Computed values

According to B3LYP-D4/C-PCM, the cleavage of the Si–O bond in the Ti silicate model cluster SiF$_3$-OTi(OH)$_3$ by aqueous OH⁻ (microsolvated by 3 extra waters, 1 mol/L etchant, associative route) (remark: this method missed its lab check; the metal has fewer neighbors than in many solids, so may react far more easily than its film; the metal may hold too few waters; forms with a further bridge, which can be much lower, were left out) has a free energy rise between the two structures that determine the ωB97M-V barrier (25 °C) of 72.6 kJ mol⁻¹.

According to B3LYP-D4/C-PCM, HF-induced splitting of Si(OH)$_3$-OSi(OH)$_3$ (SiO$_2$ model cluster) at its Si–O bond under aqueous conditions (microsolvated by 6 extra waters, 1 mol/L etchant, associative route) (remark: this method missed its lab check) has a free energy rise between the two structures that determine the ωB97M-V barrier (25 °C) of 34.0 kJ mol⁻¹.

According to B3LYP-D4/C-PCM, aqueous-phase Si-N cleavage by HF + HCl in Si(NH$_2$)F$_2$-N(SiH$_3$)$_2$ (SiN cluster model) (3 extra explicit H2O, [preassociated etchant] = 1 M, associative mechanism) (remark: this method missed its lab check; a structure keeps a stray imaginary mode; probably overstates the barrier, as another protonated group would leave first; ωB97M-V's Si-N barriers are far below those from measured etch rates) has a free energy rise between the two structures that determine the ωB97M-V barrier (25 °C) of 26.3 kJ mol⁻¹.

According to B3LYP-D4/C-PCM, the aqueous cleavage of the Ge-Ge bond of GeH3-GeH3 (a cluster model of germanium) by water (helped by H3PO4) (with 3 extra water molecules treated explicitly, 1 mol L⁻¹ etchant, direct pathway involving no adduct) (remark: this method missed its lab check; ωB97M-V's barriers for Ge and SiGe are far above those from measured etch rates) has a free energy rise between the two structures that determine the ωB97M-V barrier (25 °C) of 182.8 kJ mol⁻¹.

According to B3LYP-D4/C-PCM, the aqueous cleavage of the Si-N bond of Si(SiH3)2(NH2)-NHSiH3 (a cluster model of silicon-rich nitride) by HF with H3O⁺ (3 extra explicit H2O, [preassociated etchant] = 1 M, associative mechanism) (remark: this method missed its lab check; probably overstates the barrier, as another protonated group would leave first; rough, as its top isn't a saddle; ωB97M-V's Si-N barriers are far below those from measured etch rates) has a free energy rise between the two structures that determine the ωB97M-V barrier (25 °C) of 18.7 kJ mol⁻¹.

According to B3LYP-D4/C-PCM, Ge-H cleavage, GeH$_2$(SiH$_3$)-H cluster for SiGe, HF$_2$⁻ with NH$_4$⁺, aqueous (adduct-free direct pathway, 1 M etchant as a preformed complex, 3 added explicit waters) (remark: this method missed its lab check; ωB97M-V's barriers for Ge and SiGe are far above those from measured etch rates) has a free energy rise between the two structures that determine the ωB97M-V barrier (25 °C) of 132.8 kJ mol⁻¹.

At the B3LYP-D4/C-PCM level, the aqueous cleavage of the Ge-N bond of GeF3-NHGe(OH)3 (a cluster model of the oxidised surface of a nitride of Ge) by H2O2 (keeping its O-O bond) (3 further explicit waters, etchant at 1 mol/L, associative path) (remark: this method missed its lab check; rough, as its top isn't a saddle) shows a free energy rise between the two structures that determine the ωB97M-V barrier (25 °C) of 51.2 kJ mol⁻¹.

According to B3LYP-D4/C-PCM, Ti-O bond breaking by H2O in the water-solvated Ti(OH)$_3$-OTi(OH)$_3$ cluster model of TiO$_2$ (hydrolysis pathway, in pure water, 6 extra water molecules treated explicitly) (remark: this method missed its lab check; the metal has fewer neighbors than in many solids, so may react far more easily than its film; the metal may hold too few waters; ωB97M-V's barriers on metals are below measured ones; forms with a further bridge, which can be much lower, were left out) has a free energy rise between the two structures that determine the ωB97M-V barrier (25 °C) of 35.5 kJ mol⁻¹.

According to B3LYP-D4/C-PCM, H$_3$PO$_4$-induced splitting of Ge(SiH$_3$)$_3$-OH (SiGe model cluster) at its Ge–O bond under aqueous conditions (with 3 extra water molecules treated explicitly, 1 mol L⁻¹ etchant, direct pathway involving no adduct) (remark: this method missed its lab check) has a free energy rise between the two structures that determine the ωB97M-V barrier (25 °C) of 52.2 kJ mol⁻¹.

According to B3LYP-D4/C-PCM, the aqueous oxidation of the Si-Ge bond of SiH2-Ge on an edge of a ten-atom cage cut from silicon and capped with H, as on a (100) face, with Si elsewhere (a cluster model of SiGe) by HO2⁻ (explicit solvation by 3 extra waters, 1 molar etchant, oxidation in more than one elementary step) (remark: this method missed its lab check; ωB97M-V's barriers for Ge and SiGe are far above those from measured etch rates) has a free energy rise between the two structures that determine the ωB97M-V barrier (25 °C) of 48.5 kJ mol⁻¹.

At the B3LYP-D4/C-PCM level, aqueous F⁻/NH$_4$⁺ cleavage of the Ge–Ge bond in Ge(GeH$_3$)$_3$–GeH$_3$, a cluster model for germanium (adduct-free direct pathway, 1 M etchant as a preformed complex, 3 added explicit waters) (remark: this method missed its lab check; ωB97M-V's barriers for Ge and SiGe are far above those from measured etch rates) shows a free energy rise between the two structures that determine the ωB97M-V barrier (25 °C) of 176.2 kJ mol⁻¹.

According to B3LYP-D4/C-PCM, the aqueous cleavage of the Ge-H bond of GeH$_3$-H by HF with H$_3$O⁺ (adduct-free direct pathway, 1 M etchant as a preformed complex, 3 added explicit waters) (remark: this method missed its lab check; ωB97M-V's barriers for Ge and SiGe are far above those from measured etch rates) has a free energy rise between the two structures that determine the ωB97M-V barrier (25 °C) of 132.2 kJ mol⁻¹.